DFT results

r2SCAN-D4/SMD//B3LYP-D4 with no outer waters run on aqueous conversion of [Cu(H3SiO4)(OH)(H2O)3] (square pyramidal, doublet, ligand bound by 1 O, protonated at O ×3) to [Cu(H2SiO4)(H2O)2] (square planar, doublet, ligand bound by 2 O, protonated at O ×2), balanced by liquid water; ligand, in any protonation state: silicate (remark: not checked against measurements) finished: standard free energy change ΔG° at 25 °C = 9.8 kJ/mol
DFT (r2SCAN) run on polar orthorhombic (Pca21) HfO2 with Sr on 6.25% of the cation sites and compensating vacancies on 3.12% of the O sites, biaxially strained (0%) (001) film, one Hf30Sr2O62 special quasi-random supercell, monodomain state, direction 1 the long axis and direction 3 the polar axis, with P measured from fluorite (remark: not checked against measurements) finished: C44 = 90 GPa, C55 = 76 GPa, C66 = 107 GPa
DFT (r2SCAN) run on Li_i in a-SiCN:H ([H] = 39 at.%), net charge +1, mean of per-cell minimum-energy sites (remark: the glass is a bond-switching model) finished: Li Bader charge = 0.90 e, total magnetic moment = 0 Bohr magnetons
r2SCAN-D4//ωB97X-D3(BJ) run on reaction MoCl4(g) + e⁻ → MoCl3⁺(g) + Cl⁻(g) + e⁻ (remark: not checked against measurements) finished: thermodynamic energy threshold E_thr at 0 K = 8.86 eV
HISS run on C_Si defect near the polar-face SiO2/4H-SiC interface, 1.4 Å into the 4H-SiC from interface 2, the C face, (000-1), of 4H-SiC against SiO2, at a site bonded to 4 C, Fermi level at the VBM of 4H-SiC, against graphite and Si (remark: one site in one model; includes a wider rearrangement of the stack; not checked against measurements) finished: defect formation energy in charge state +2 = 2.14 eV, defect formation energy in charge state -2 = 11.64 eV
HSE06 + Boltzmann transport with a constant mean free path run on Sn2Nb in Fddd, orthorhombic, r2SCAN-optimized geometry with lattice parameters a < b < c (remark: not checked against measurements) finished: transverse ordinary magnetoresistance Δρ/ρ0 (three-axis mean, B × mean free path = 100 T·nm) = 4.5 %, transverse ordinary magnetoresistance Δρ/ρ0 (three-axis mean, B × mean free path = 1000 T·nm) = 95 %, relative resistivity change from orbital motion in a longitudinal magnetic field, averaged over three axes at Bℓ = 100 T nm = 1.7 %, relative resistivity change from orbital motion in a longitudinal magnetic field, averaged over three axes at Bℓ = 1000 T nm = 25 %
DD-PBE0 on HSE06 geometries run on beta-Si3N4 in P63/m, interstitial N, charge 0, spin 1/2, about Cs symmetry, nucleus: Si with 5 N at 1.74 to 1.83 Å, 1.83 Å from the atom with the most spin (remark: the isotropic part lacks core polarization) finished: Fermi-contact hyperfine coupling a for silicon-29 = 10.6 MHz, A_dip(²⁹Si) (A∥ = A_iso + 2A_dip) = 0.83 MHz
RPBE on r2SCAN geometries run on alumina, PKA on the O sublattice, corundum, CN = 4 (Al), 190 atoms, 0 K, one run with E_PKA = 32.6 eV, direction [-0.57 1 -0.43 -0.25], 48° off a PKA-to-ligand vector, impact parameter b = 1.1 Å to O 4.5 Å ahead (remark: not checked against measurements) finished: excess potential energy ΔE_pot over the pristine lattice at the trajectory's highest-energy snapshot = 23.77 eV
r2SCAN+rVV10 run on osmium atom replacing molybdenum in a free-standing 2H-MoTe2 monolayer finished: stable charge state at midgap Fermi level = 0.00 e
HISS run on aluminum nitride, Al vacancy defect, overall spin moment 1 μB when the defect charge is -2, 0 μB when it is -3, metastable arrangement when it is -2 finished: generalized coordinate change ΔQ, charge states -2/-3 = 1.32 amu^½ Å, largest atom displacement on changing charge state, -2/-3 = 0.13 Å
HISS run on In-Al-O in the amorphous phase, cation composition In:Al = 2:1 (remark: a learned potential made the glass; not checked against measurements; larger cells give narrower gaps) finished: computed Eg including tail states = 3.61 eV
RPBE//rev-vdW-DF2 run on reaction Cu(dmap)2* → Cu(CH3N(CH3)CH2C(CH3)O)(dmap)* + H* on Al-terminated θ-CuAl2(001), dmap: 1-dimethylamino-2-propoxide (remark: the barrier may be too low, as DFT didn't follow the whole path) finished: activation energy from the adsorbed reactant = 1.38 eV, ETS − E(gas-phase reactant) = -1.30 eV
hybrid DFT (HSE06) run on SiO2 on Si(001), Si atom (bonded to 4 Si at 2.35 to 2.37 Å; 2.0 Å into the Si from the interface) in a stack (remark: one small model of the interface) finished: Si IAO charge (ground state) = -0.06 e
DFT (r2SCAN) run on Ga-Zn-O in the amorphous phase (Ga:Zn at. ratio 1:2), O atom (bonded to 2 Ga and 2 Zn; 3.31 Å from the defect) at an O vacancy (charge 0; the missing O was bonded to 1 Ga and 2 Zn; nearest metals Ga at 1.5 Å, Zn at 1.6 Å, Zn at 2.0 Å, Ga at 3.1 Å and Zn at 3.6 Å) (remark: not checked against measurements; a learned potential made the glass; with the core hole its sign may differ) finished: initial-state chemical shift of the O 1s binding energy from its mean in the defect-free film = 0.58 eV, initial-state oxygen 1s core-electron binding energy minus that of the same atom without the defect = -0.24 eV
r2SCAN-D4//ωB97X-D3(BJ) run on TaO + I channel of gas-phase TaOI dissociation (remark: not checked against measurements; includes a large, rough spin-orbit shift; a ground state's spin is unsure) finished: D_0 = 3.22 eV
B3LYP-D4/C-PCM with 12 explicit outer waters run on aqueous species Al(C3H6NO3)(H2O)4²⁺, octahedral, singlet, ligand bound by 1 amine N and 1 carboxyl O, protonated at alcohol O; ligand, in any protonation state: L-serinate finished: average bond distance between Al and the carboxyl O of the ligand = 1.896 Å, mean coordination bond length ⟨Al–N(amine)⟩ = 2.034 Å, average aluminum–water bond length = 1.904 Å, no. of H-bonds donated to outer H₂O = 8, number of hydrogen bonds donated to the solute by outer-shell water molecules = 2